{"compound": "Ag6CdGe", "space_group": "#123", "method": "r2SCAN meta-GGA", "electronic DOS in a window of about ±0.2 eV centered on the Fermi energy [states/eV per atom]": 0.282}
{"compound": "Ti2Ir2Co2MgGa", "space_group": "#115", "method": "r2SCAN meta-GGA", "enthalpy of formation [eV/atom]": -0.63}
{"compound": "ordered InP0.875As0.125", "space_group": "#42", "method": "DFT (PBEsol)", "calculated electronic band gap [eV]": 0.44}
{"compound": "Li3SbS4", "space_group": "#139", "method": "LAK", "remark": "doubtful: it includes the strain energy of another functional's geometry", "enthalpy of formation [eV/atom]": -0.84}
{"compound": "NiCuAl", "space_group": "#74", "system": "3 GPa", "method": "rVV10", "electronic DOS in a window of about ±0.2 eV centered on the Fermi energy [states/eV per atom]": 0.512}
{"compound": "Ti3Ni13", "space_group": "#187", "method": "r2SCAN meta-GGA", "net spin moment [Bohr magnetons per atom]": 0.19}
{"compound": "Hf3Zr2MnGaSb2", "space_group": "Amm2", "system": "no spin", "method": "TPSS", "remark": "doubtful: it includes the strain energy of another functional's geometry", "energy relative to the FM-initialized state [meV per Mn atom]": 1105}
{"compound": "InAl4As4Sb", "space_group": "#119", "method": "PET-OMat-S (machine-learned potential)", "C44 [GPa]": 42.59, "VRH Poisson's ratio": 0.264, "theoretical Vickers hardness (H_v, empirical model) [GPa]": 4.983, "longitudinal wave velocity of the polycrystalline aggregate [km/s]": 4.996, "transverse elastic wave velocity in the polycrystal [km/s]": 2.829, "elastic Debye temperature θ_D [K]": 316.4}
{"compound": "W5Co", "space_group": "#65", "method": "DFT (PBEsol)", "electronic DOS in a window of about ±0.2 eV centered on the Fermi energy [states/eV per atom]": 0.855, "spin polarization near E_F [%]": -32.18, "maximum local spin moment [μB]": 1.264}
{"compound": "KRhAu3C6N6", "space_group": "P312", "method": "r2SCAN meta-GGA", "atomic volume [Å³ per atom]": 18.1}
{"compound": "Hf2NbTl", "space_group": "#63", "method": "DFT-LDA", "remark": "doubtful: it includes the strain energy of another functional's geometry", "enthalpy of formation [eV/atom]": -0.03}
{"compound": "Mn3Co3Ni", "space_group": "#107", "method": "MACE-MPA-0 (machine-learned potential)", "remark": "not the ground state", "atomic volume [Å³ per atom]": 11.0}
{"compound": "RbCaVI2Cl4", "space_group": "#5", "system": "AFM stacking of FM (110) layers", "method": "HSE06 hybrid DFT", "net spin moment [Bohr magnetons per atom]": 0.00}
{"compound": "Al2SeSCl2", "space_group": "#6", "system": "uniaxial strain ε = -1.2% along [010]", "method": "r²SCAN+D4", "electron band mass [m0]": 0.47}
{"compound": "NiCo3Al4", "space_group": "#123", "method": "PET-OMat-S (machine-learned potential)", "atomic volume [Å³ per atom]": 11.7}
{"compound": "Al4CO4", "space_group": "#36", "system": "uniaxial strain ε = -1% along [100]", "method": "HSE06 hybrid DFT", "calculated electronic band gap [eV]": 5.24}
{"compound": "ordered Hg0.5Zn0.5Se", "space_group": "#186", "method": "PET-OMat-S (machine-learned potential)", "lowest q = 0 optical phonon frequency ν_opt (minus sign if imaginary) [cm-1]": 22.04}
{"compound": "Cu2CdSiS3Te", "space_group": "#8", "method": "HSE06 hybrid DFT", "electron band mass [m0]": 0.21}
{"compound": "V5Al2C3", "space_group": "#166", "method": "DFT-LDA", "remark": "doubtful: it includes the strain energy of another functional's geometry", "enthalpy of formation [eV/atom]": -0.59}
{"compound": "Nb10Pb7", "space_group": "#162", "method": "DFT-LDA", "remark": "doubtful: it includes the strain energy of another functional's geometry", "enthalpy of formation [eV/atom]": 0.31}
{"compound": "Na2GeMoN4", "space_group": "#82", "method": "DFT-LDA", "calculated electronic band gap [eV]": 1.79}
{"compound": "LuHBrI", "space_group": "#164", "system": "P-3m1-ordered, unlike-pair fraction 15%", "method": "HSE06+D3", "energy per atom referenced to the P-3m1-ordered phase with 10% unlike pairs [meV atom⁻¹]": 0.544}
{"compound": "filled beta-cristobalite-type CsTaN2", "space_group": "Fd-3m", "method": "DFT (PBEsol)", "atomic volume [Å³ per atom]": 21.8}
{"compound": "IrCo", "space_group": "#141", "method": "DFT-LDA", "calculated electronic band gap [eV]": 0.00}